Compound  Case  Functional  Remark  Result
non-crystalline HfO2 with 6.7 surface OH groups per square nanometer  HfCl4 adsorbed on a full inhibitor layer of 1,3-dimethylimidazol-2-ylidene (bound by IMe + H* → C5H9N2*; 0.8 per nm²), 1.19 nm² supercell  r2SCAN+rVV10  one patch of a glass that a learned potential made  shortest distance from the molecule's Cl to the surface's Hf 2.87 Å; shortest distance from the molecule's Hf to the surface's O 2.10 Å; z-position of the precursor Hf relative to the top heavy atom of the undisturbed layer 0.3 Å; net Bader charge of the adsorbed molecule -0.18 e
dried amorphous SiO2, with strained, exposed Si and 1.4 free OH per nm²  reaction [C4H9S]* + Ru(tmm)(CO)3 → [C4H9S]Ru(tmm)(CO)2* + CO (Ru(tmm)(CO)3 = tricarbonyl(trimethylenemethane)ruthenium) at a full inhibitor layer of butanethiol (bound by BuSH → C4H9S* + H*; 0.7 per nm²), 1.45 nm² cell  optB88-vdW//r2SCAN+rVV10  not checked against measurements; an unconfirmed saddle; one patch of a glass that a learned potential made; the slab has a lower form  energy of the transition state with respect to the separated reactants 0.90 eV
bare WC(0001), ending in W versus amorphous SiO2 with 4.1 OH per nm²  initial uptake of tetrakis(ethylmethylamido)hafnium with no inhibitor, precursor at 10 Pa  transition-state theory on optB88-vdW//r2SCAN+rVV10 (no better than guessing on published processes)  r2SCAN+rVV10 missed its lab check on sticking probabilities; first steps on ideal surfaces, not a film's selectivity; one patch of a glass that a learned potential made; the slab has a lower form; this approach missed its lab check on selectivity; uptake on SiO2 may be too high; uptake on WC(0001) may be too high  log₁₀ of the uptake selectivity ratio, WC(0001) over SiO2, at 150 °C 0.0; log₁₀ of the uptake selectivity ratio, WC(0001) over SiO2, at 250 °C 0.0; log₁₀ of the uptake selectivity ratio, WC(0001) over SiO2, at 350 °C 0.0
bare W(110)  dimethylbis(methylcyclopentadienyl)hafnium adsorbed on a full inhibitor layer of bis(dimethylamino)dimethylsilane (bound by SiMe2(NMe2)2 → SiC4H12N* + C2H6N*; 1.3 per nm²), 1.48 nm² cell, gas at 10 Pa  transition-state theory on r2SCAN+rVV10  not checked against measurements; with estimated vibrations  lg θeq for molecular adsorption at 250 °C, with no reactions considered -8.7
pristine TiN(100)  inhibitor layer of p-toluidine (bound by toluidine → C7H8N* + ½ H2), 1.78 nm² supercell  r2SCAN+rVV10  this method missed its lab check on layers' densities and losses  θ_sat, until sites run out or further molecules gain over 0.8 eV less than the first 5.6 molecules per nm²
O-precovered Mo(110) (θ = 0.5 ML, threefold hollows, 2×1 structure)  reaction Ru(EtCp)2 → C14H17Ru* + H* (by C-H scission, on the surface's metal atoms; Ru(EtCp)2 = bis(ethylcyclopentadienyl)ruthenium) at a full inhibitor layer of (dimethylamino)trimethylsilane (bound by SiMe3(NMe2) → SiC3H9* + C2H6N*; 1.1 per nm²), less one molecule per cell,, at a gas pressure of 10 Pa, in a 1.82 nm² simulation cell  transition-state theory on rev-vdW-DF2//r2SCAN+rVV10  not checked against measurements; with estimated vibrations  activation energy of the reaction from the adsorbed state, from the local Arrhenius slope at 250 °C 0.70 eV; log10(k/s⁻¹) from the adsorbed state at 250 °C 6.8; decadic logarithm of the reverse reaction rate constant, k in s⁻¹, at 250 °C 6.0; log10 of the reaction probability at 250 °C -3.1
clean Ru(0001)  bis(cyclopentadienyl)cobalt adsorbed on a full inhibitor layer of acetylacetone (enol) (bound by Hacac → C5H7O2* + ½ H2; 2.5 per nm²), less one molecule per cell,, at a gas pressure of 10 Pa, in a 1.57 nm² simulation cell  transition-state theory on r2SCAN+rVV10  not checked against measurements; with estimated vibrations  lg θeq for molecular adsorption at 250 °C, with no reactions considered -2.6
clean Cu(111)  reaction RuCpEt(CO)2 → Ru(C5H5)Et(CO)* + CO* (RuCpEt(CO)2 = dicarbonyl(cyclopentadienyl)(ethyl)ruthenium) at a full inhibitor layer of butanethiol (bound by BuSH → C4H9S* + ½ H2; 6.1 per nm²), less one molecule per cell,, at a gas pressure of 10 Pa, in a 1.48 nm² simulation cell  transition-state theory on optB88-vdW//r2SCAN+rVV10  not checked against measurements; the product can fall back, so it assumes a further step that takes 1 s; with estimated vibrations  log10 of net reaction events per site per second at 150 °C, disregarding competing reactions -40.1; log10 of net reaction events per site per second at 250 °C, disregarding competing reactions -35.1; log10 of net reaction events per site per second at 350 °C, disregarding competing reactions -31.7
bare Rh(111)  reaction MoOCl4 → MoCl4* + O*, 0.99 nm² cell  rev-vdW-DF2//r2SCAN+rVV10  r2SCAN+rVV10 missed its lab check on barriers; a lower path may exist; its electronic state is in doubt; r2SCAN+rVV10's magnetism here may be an artefact  energy of the transition state with respect to the separated reactants -2.38 eV
amorphous MoO3 with 4.1 OH per nm² (a model of molybdenum's native oxide), carrying the product of Ru(dmbd)(CO)3 → Ru(dmbd)(CO)2* + CO  reaction Ru(dmbd)(CO)2* + H2 → Ru(dmbd)(CO)2(H2) (which leaves the surface), at a gas pressure of 10 Pa, in a 1.46 nm² simulation cell  transition-state theory on optB88-vdW//r2SCAN+rVV10  not checked against measurements; a lower path may exist; a spin crossing wasn't calculated; no saddle was found; one patch of a glass that a learned potential made; the precursor's own reaction is doubtful  log10 of the reaction probability at 250 °C -12.9
non-crystalline Al2O3 with 7.2 surface OH groups per square nanometer  reaction O-[C10H23Si]* + MoO2Cl2 → O-MoOCl2(O[C10H23Si])* at a full inhibitor layer of (dimethylamino)dimethyl(octyl)silane (bound by SiMe2(nOct)(NMe2) + H* → SiC10H23* + C2H7N; 2.7 per nm²), less one molecule per cell,, at a gas pressure of 10 Pa, in a 1.11 nm² simulation cell  transition-state theory on rev-vdW-DF2//r2SCAN+rVV10  not checked against measurements; one patch of a glass that a learned potential made; the product can fall back, so it assumes a further step that takes 1 s; the slab has a lower form; with estimated vibrations  log10 of net reaction events per site per second at 250 °C, disregarding competing reactions -8.8; log10 of net reaction events per site per second at 400 °C, disregarding competing reactions -10.2; log10 of net reaction events per site per second at 550 °C, disregarding competing reactions -11.1